1. bare NiSi(010), in the setting Pnma, whose b is the shortest axis, surface Si atom (bonded to 4 Ni, and to C of the adsorbate; 0.2 Å above the adsorbate-free surface's top heavy atom) beside reacted CF2 (split into CF (on Ni and Si) and F (on Si)), coverage 0.89 per nm²: PBEsol ΔSCF on r2SCAN+rVV10 geometries (remark: its lab check passed, but had no case like this; the thin slab distorts; the surface is metastable, as it has a lower form; other products may be lower) BE(Si 2p3/2) relative to the Fermi edge with single-line experimental calibration 99.33 eV, Si 2p3/2 relative binding energy (substrate line set to zero) -0.43 eV
2. dehydrated a-SiO₂ surface carrying free OH groups (1.4 per nm²) alongside strained, exposed Si atoms, surface Si atom (bonded to 3 O, and to C of the adsorbate; 1.3 Å below the adsorbate-free surface's top heavy atom) beside reacted hexafluorobutadiene (inserted into a surface Si-O bond), surface concentration Γ = 0.69 nm⁻²: HSE06 ΔSCF on r2SCAN+rVV10 geometries (remark: its lab check passed, but had no case like this; one small patch, and a learned potential made the glass; the surface is metastable, as it has a lower form; other products may be lower) BE(Si 2p3/2) relative to E_vac of the surface prior to adsorption (single-line experimental calibration) 108.74 eV, Si 2p3/2 relative binding energy (substrate line set to zero) -0.11 eV
3. clean (100) surface of silicon with p(2×2) ordering of buckled dimers, surface Si atom (bonded to 3 Si, and to N of the adsorbate; 0.5 Å below the adsorbate-free surface's top heavy atom) beside intact adsorbed MeNH2, surface concentration Γ = 0.85 nm⁻²: HSE06 ΔSCF on r2SCAN+rVV10 geometries BE(Si 2p3/2) relative to E_vac of the surface prior to adsorption (single-line experimental calibration) 105.04 eV, Si 2p3/2 relative binding energy (substrate line set to zero) 0.75 eV
4. pristine (0001) facet of β-phase Si₃N₄, Si atom (in ClH2Si; bonded to 2 H and Cl, and to N of the surface) of reacted SiH2Cl2 (split into ClH2Si (on N and Si) and Cl (on Si)), surface concentration Γ = 0.67 nm⁻²: r2SCAN ΔSCF on r2SCAN+rVV10 geometries (remark: its lab check passed, but had no case like this; the surface is metastable, as it has a lower form; other products may be lower) BE(Si 2p3/2) relative to E_vac of the surface prior to adsorption (single-line experimental calibration) 107.77 eV, Si 2p3/2 relative binding energy (substrate line set to zero) 0.96 eV, initial-state contribution to the Si 2p3/2 core-level shift relative to the substrate peak 0.71 eV, Si 2p3/2 XPS shift due to final-state effects, measured from the substrate's own peak 0.25 eV
5. pristine α-Al₂O₃(0001), Si atom (in SiH3; bonded to 3 H, and to O of the surface) of reacted SiH3Cl (split into SiH3 (on O) and Cl (on Al)), surface concentration Γ = 0.73 nm⁻²: PBEsol ΔSCF on r2SCAN+rVV10 geometries (remark: its lab check passed, but had no case like this; other products may be lower) BE(Si 2p3/2) relative to E_vac of the surface prior to adsorption (single-line experimental calibration) 106.37 eV
6. adsorbate-free CoSi₂(111) cut to expose an intact Si-Co-Si sandwich layer, surface Si atom (bonded to 3 Co and 2 Si, and to N of the adsorbate; level with the adsorbate-free surface's top heavy atom; one of 2 alike) beside intact adsorbed NO, surface concentration Γ = 0.91 nm⁻²: RPBE ΔSCF on r2SCAN+rVV10 geometries (remark: its lab check passed, but had no case like this) BE(Si 2p3/2) relative to the Fermi edge with single-line experimental calibration 99.54 eV, Si 2p3/2 relative binding energy (substrate line set to zero) 0.04 eV
7. bare C54-TiSi2(001), surface Si atom (bonded to 2 Si and 4 Ti, and to Sn of the adsorbate; 0.1 Å below the adsorbate-free surface's top heavy atom) beside reacted Sn(NMe2)4 (split into C2H6NSn (on Si and Ti), 2 × C2H6N (on Ti) and C2H6N (on Si)), coverage 0.64 per nm²: PBEsol ΔSCF on r2SCAN+rVV10 geometries (remark: its lab check passed, but had no case like this; the thin slab distorts; the surface is metastable, as it has a lower form; other products may be lower) BE(Si 2p3/2) relative to the Fermi edge with single-line experimental calibration 99.26 eV, Si 2p3/2 relative binding energy (substrate line set to zero) 0.10 eV